Within LDA, GaS [P6_3/mmc] (NiAs-type before relaxation) (remark: doubtful: it includes the strain energy of another functional's geometry) is found to have a total-energy difference E − E_Pnnm of 146.3 meV per atom.

Within LDA, Co2N [Pbcn] (remark: doubtful: it includes the strain energy of another functional's geometry) is found to have a total-energy difference E − E_Pnnm of -1.54 meV per atom.

In2Se [P6_3/mmc] was studied in r²SCAN (remark: doubtful: it includes the strain energy of another functional's geometry), where its total-energy difference E − E_Pnnm equals -45.06 meV per atom.

Within LDA, 1T-PdSe2 [P-3m1] (C2/m before relaxation) (remark: doubtful: it includes the strain energy of another functional's geometry) is found to have a total-energy difference E − E_Pnnm of -59.98 meV per atom.